Simulation summary

| compound | space group | system | functional | remark | formation energy [eV] |
|---|---|---|---|---|---|
| SrSc2Te4 (strontium scandium telluride) | P21/m | neutral missing Sr atom (v_Sr), 28-atom cell, chemical potentials of the pure elements | AM05 | doubtful: it includes the strain energy of another functional's geometry | 4.28 |